Calculated properties

* Sc5GeSe2S3 in C2/m: PET-OMAD-S (machine-learned potential) atomic volume 20.0 Å³/atom
* InNbO4 in P2/c, (010) surface, 5.8 Å film: r²SCAN ionization energy 7.51 eV
* Sc2S3 (scandium sesquisulfide) in P-3m1, isolated sheet, N = 3 layers: rMS-RPBEl conduction band minimum below the vacuum level 4.83 eV
* LaNiO2 in P4/mmm, Ce substituting for La, 1 in 8: r²SCAN (remark: doubtful: it includes the strain energy of another functional's geometry) ΔE_sub 0.28 eV
* Sb2STe2 in Cm, Br on the S site (Br_S) (3-fold site), 1-in-6 replacement: SevenNet-0+D3(BJ) (machine-learned potential) ΔE_sub -0.75 eV
* ZrSe3 (zirconium triselenide) in P21/m, Co on the Se site (Co_Se) (site 2 of 3), 1-in-24 replacement: r2SCAN+rVV10 a-axis lattice constant 5.319 Å, lattice constant b 3.761 Å, unit-cell parameter c 9.518 Å, avg. dopant–NN distance 2.345 Å, relative change in volume per atom -1.893 %
* Pb7STe6 in P-1, Na on the Pb site (Na_Pb) (site 4 of 4), 1-in-14 replacement: MACE-MPA-0 (machine-learned potential) ΔE_sub -0.73 eV
* V11W2 in R-3m, neutral vanadium vacancy (Vac_V) (6-fold site), 52-atom supercell, W-rich conditions: PET-OMAD-S (machine-learned potential) E_form 2.17 eV
* SrPdP in P63/mmc: BLYP D(E) averaged from about 0.2 eV below to about 0.2 eV above EF 0.595 states/eV per atom
* Fe3Co3Ni2 in R-3m, Pt on the Ni site (Pt_Ni), doped with 12.5% platinum: r²SCAN a-axis lattice constant 2.533 Å, unit-cell parameter c 49.06 Å, mean dopant–neighbour distance over the 12 closest atoms 2.551 Å, relative change in volume per atom 1.750 %
* Mn2CoAl in F-43m, Si substituting for Al, 1 in 8: r²SCAN net μ_spin per cell 65 Bohr magnetons, highest spin magnetic moment among all atomic sites 3.702 Bohr magnetons
* Mn3Sb2 in R-3m: r²SCAN (remark: doubtful) incompressibility 47 GPa
* Ca3Pt4Si2 in C2/m, (010) surface plane, 6.4 Å slab: r²SCAN D(E) averaged from about 0.2 eV below to about 0.2 eV above EF 0.457 states/eV per atom
* TaMo2Si6 in C2/m, (100) surface plane, 5.9 Å slab: r²SCAN average nearest-neighbour interatomic distance 2.427 Å, slab thickness between the outermost nuclei 5.514 Å, shortest interatomic contact 2.296 Å
* Co5Pt3Ge4 in Pm: GGA-PBEsol total magnetic moment per atom 0.29 Bohr magnetons per atom
* Rb2PdI6 (rubidium hexaiodopalladate) in I4/m, (101) surface plane, 6.3 Å slab: DFT-LDA ionization energy 5.67 eV
* PtInF6 in P-1, neutral In vacancy, 32-atom cell: GGA-PBEsol average outward breathing displacement of the defect's nearest neighbours 0.346 Å, maximum change in position of a host atom 1.020 Å
* Ti3Si5C8 in Cm, Al substituting for Si (site 5 of 5), 1 in 10: HSE (remark: doubtful: it includes the strain energy of another functional's geometry) ΔE_sub 1.92 eV
* B2 TiCo in Pm-3m, Bi on the Ti site (Bi_Ti), 1-in-16 replacement: PBEsol+DMFT maximum long-time d-shell magnetic moment in the paramagnetic phase 0.603 Bohr magnetons, largest instantaneous d-electron local moment 1.626 Bohr magnetons
* La4NiGa3 in Pmm2, Zr on the La site (Zr_La) (9-fold site), 1-in-16 replacement: r2SCAN+SOC D(E) averaged from about 0.4 eV below to about 0.4 eV above EF 0.881 states/eV per atom
* Ta2V3Co in R-3m, neutral N interstitial (N_i), 24-site supercell: rev-vdW-DF2 D(E) averaged from about 0.4 eV below to about 0.4 eV above EF 1.061 states/eV per atom
* CrTi2Te4, (110)-cut slab, ~7 Å thick, indexed on the ordered crystal's axes: r²SCAN theoretical band-gap energy 0.00 eV
* chalcopyrite silver aluminum disulfide, Pb on the Ag site (Pb_Ag), 1-in-8 replacement: DFT-LDA (remark: doubtful: it includes the strain energy of another functional's geometry) ΔE_sub 1.96 eV
* YLuO3 in R-3: GGA-PBEsol electron effective mass 0.44 m₀